Calculated properties

Formula; Symmetry; Theory; Volume [Å³/atom]
Sr₂Pt; Fm-3m; r2SCAN; 33.1
K₂MgPb; Cmcm; r2SCAN+rVV10; 39.0